First-principles data

Task: estimate the HSE06 result for the (100) surface of Ti2Pd2In in P4/mbm (7.4 Å film) (remark: doubtful: it includes the strain energy of another functional's geometry).
Answer: surface energy 1.83 J/m²

Q: What does vdW-DF-cx give for the neutral O interstitial in RuI₃ in #193 (24-atom supercell) (remark: doubtful: the cells may differ in a second way, such as a distortion that only some of them made, so their differences needn't come from the stated change)?
A: The density of states within about 0.4 eV of the Fermi level is 0.710 states/eV per atom.

Task: estimate the HSE06+D3 result for As₄O₂Se₃S in #8.
Answer: calculated band gap 1.56 eV

Task: estimate the PBEsol result for the (010) surface of CaH₂F₄ in #70 (5.0 Å slab).
Answer: calculated smallest direct gap 7.433 eV

Q: What does HSE06 give for the (100) surface of LaRuPdSi₂ in #119 (12.3 Å slab)?
A: The calculated band gap is 0.00 eV.

Q: What does PBEsol give for LaYCd6 in P4/mmm?
A: The volume is 23.0 Å³ per atom.

Q: What does optPBE-vdW give for a two-dimensional crystal of C₃NH₅Br in #2 (2L)?
A: The ionization potential is 6.89 eV.

Task: estimate the MACE-MPA-0 (machine-learned potential) result for Ni₃In₂ in #194.
Answer: energy of formation -0.14 eV per atom

Task: estimate the LDA result for a slab model of the (001) surface of InSe (roughly 9 Å in thickness, outermost In sites occupied by Al).
Answer: work function 4.66 eV

Task: estimate the HSE06 result for a neutral O self-interstitial in IrO₃ in #167 (32-atom supercell).
Answer: density of states within about 0.4 eV of the Fermi level 0.354 states/eV per atom

Q: What does PBEsol give for Au replacing Zn in Cd₃ZnS₃Te in #156 (site fraction 1/4) (remark: doubtful: the moment doesn't fit the electron count, so bands are partly filled on this k-mesh)?
A: The calculated widest gap near the Fermi level is 0.383 eV and the calculated gap between filled and empty levels is 0.000 eV.

Task: estimate the rev-vdW-DF2 result for Ba₂Mg₆In in #12.
Answer: density of states within about 0.4 eV of the Fermi level 0.646 states/eV per atom

Q: What does PBEsol give for Fe replacing Ni (site 1 of 2) in Ni₃Se₄O₁₀Cl₂ in #12 (16.7% Fe-doped) (remark: not the ground state)?
A: The net spin moment of the cell is 14 μB and the largest spin moment on one atom is 3.547 μB.

Q: What does vdW-DF3-opt2 give for the (001) surface of Pd₂Te in #139 (8.2 Å slab)?
A: The density of states within about 0.2 eV of the Fermi level is 0.578 states/eV per atom.

Task: estimate the HSEsol result for the (11-20) surface of KTlI2 in R-3m (9.8 Å film).
Answer: ionization potential 5.84 eV

Task: estimate the WC result for a slab model of the (101̄0) surface of Sr₃PdSn₃Bi₂ (~14 Å thick, indexed on the ordered crystal's axes, outermost Sr replaced by Ba).
Answer: density of states within about 0.2 eV of the Fermi level 0.357 states/eV per atom

Q: What does HSE12s give for MnRuCoSn in #216?
A: The calculated band gap is 0.00 eV.

Task: estimate the PBEsol result for Na3Tl2Br5 in C2/m.
Answer: bulk modulus 20 GPa

Q: What does PBEsol give for InGaSSe in Pmn21?
A: The hole mass (harmonic mean over directions) is 0.433 m_e, the shear modulus (Hill average) is 23.18 GPa, the Young's modulus (Hill average) is 56.13 GPa, the Poisson's ratio (Hill average) is 0.211 and the longitudinal speed of sound in a polycrystal is 3.422 km/s.

Q: What does r2SCAN give for the (110) surface of MgSnBi₂ in #122 (7.1 Å slab)?
A: The electron affinity is 4.36 eV.

Q: What does r2SCAN give for the (110) surface of TiTa₂ in #139 (9.3 Å slab)?
A: The mean distance to the nearest neighbour is 2.718 Å, the distance between the film's outermost nuclei is 6.847 Å and the shortest distance between two atoms is 2.695 Å.

Q: What does r2SCAN+D3(BJ) give for Sn substituting for In (next to 2 P and 2 Sb) in In2Ga3P2Sb3 in Cm (1 in 6) (remark: doubtful: it includes the strain energy of another functional's geometry)?
A: The substitution energy is 0.97 eV.

Task: estimate the r2SCAN result for the (010) surface of Ba₂AuN₂ in #15 (8.5 Å slab) (remark: doubtful: the gap is so narrow that the bands may be crossed or inverted).
Answer: calculated smallest direct gap 0.092 eV

Task: estimate the PBEsol result for the (110) surface of CsHO in Pnma (9.2 Å film).
Answer: surface energy 0.17 J/m²

Q: What does LDA give for neutral antisite Al on the Pt sublattice in CaPtPdAl₂ in #129 (40-atom supercell)?
A: The density of states within about 0.4 eV of the Fermi level is 0.479 states/eV per atom.

Q: What does PBEsol give for the (001) surface of Fe₆CoPd₅ in #71 (5.6 Å slab)?
A: The net moment is 1.80 μB per atom.

Q: What does r2SCAN give for the (112̄0) surface of VMo₃Ga₂C₂ in #156 (7.5 Å slab)?
A: The density of states within about 0.2 eV of the Fermi level is 0.666 states/eV per atom.

Task: estimate the HISS result for BaMn₂Ge₂ in #139.
Answer: net moment 1.59 μB per atom

Task: estimate the LDA result for Ag substituting for Ni (next to 6 Au, 2 In and 3 Ni) in Ni2AuIn2 in P3m1 (1 in 12).
Answer: density of states within about 0.4 eV of the Fermi level 0.541 states/eV per atom

Q: What does PBEsol give for neutral antisite Cu on the Pt sublattice (site 1 of 4) in Pt₂Cu₃ in #6 (30-atom supercell)?
A: The density of states within about 0.4 eV of the Fermi level is 0.531 states/eV per atom.

Task: estimate the r2SCAN result for Mg₃Y₃RhPd₂ in #157.
Answer: density of states within about 0.4 eV of the Fermi level 0.675 states/eV per atom

Task: estimate the EAM (force field) result for CoPt₃Ni₃ in #160 (remark: without LO-TO splitting).
Answer: top optical phonon 286 cm⁻¹